| compound | space group | method | result |
|---|---|---|---|
| ZrGeTeSe3 | Cmc21 | r2SCAN+rVV10 | rms atomic displacement of zirconium per Cartesian direction at 298 K 0.088 angstrom; rms atomic displacement of germanium per Cartesian direction at 298 K 0.099 angstrom; rms atomic displacement of tellurium per Cartesian direction at 298 K 0.107 angstrom; rms atomic displacement of selenium per Cartesian direction at 298 K 0.102 angstrom |
| MnTa2O6 | Pbcn | r2SCAN+U | rms atomic displacement of manganese per Cartesian direction at 298 K 0.079 angstrom; rms atomic displacement of tantalum per Cartesian direction at 298 K 0.059 angstrom; rms atomic displacement of oxygen per Cartesian direction at 298 K 0.078 angstrom |